{"compound": "amorphous GaF3", "system": "vacancy left by removing a top Ga atom (originally bonded to 5 F) and 3 F, 1.39 nm² cell", "method": "rev-vdW-DF2//r2SCAN+rVV10", "remark": "not checked against measurements; one site of one small amorphous model", "change in energy once the other metal atoms can change sites [eV]": -0.03}
{"compound": "CuI(110)", "system": "vacancy left by removing a top Cu atom (originally bonded to 3 I) and 1 I, 1.52 nm² cell", "method": "HSE06-D3(BJ)//r2SCAN+rVV10", "remark": "not checked against measurements; includes a rearrangement of the surface; the vacancy's form may be peculiar to r2SCAN+rVV10", "change in energy once the other metal atoms can change sites [eV]": -0.40}
{"compound": "(11-20) facet of α-AlF3", "system": "vacancy left by removing a top Al atom (originally bonded to 5 F) and 3 F, lateral cell area of 1.39 nm²", "method": "r2SCAN+rVV10", "remark": "not checked against measurements", "change in energy once the other metal atoms can change sites [eV]": -0.94}
{"compound": "NiF2(110)", "system": "vacancy left by removing a top Ni atom (originally bonded to 5 F) and 2 F, lateral cell area of 1.20 nm²", "method": "rev-vdW-DF2//r2SCAN+rVV10", "remark": "not checked against measurements; its electronic state is in doubt", "change in energy once the other metal atoms can change sites [eV]": -0.77}
{"compound": "β-Ga2O3(010) slab with a fluorinated surface holding 11.6 F per nm²", "system": "vacancy left by removing a top Ga atom (originally bonded to 3 F and 2 O) and 3 F, lateral cell area of 1.37 nm²", "method": "HSE06-D3(BJ)//r2SCAN+rVV10", "remark": "not checked against measurements; the surface is metastable, as it has a lower form", "change in energy once the other metal atoms can change sites [eV]": -1.05}
{"compound": "CuCl(110)", "system": "vacancy left by removing a top Cu atom (originally bonded to 3 Cl) and 1 Cl, lateral cell area of 1.60 nm²", "method": "ωB97M-V//r2SCAN+rVV10", "remark": "not checked against measurements; the whole slab distorted, so it may not be the real surface", "change in energy once the other metal atoms can change sites [eV]": -0.16}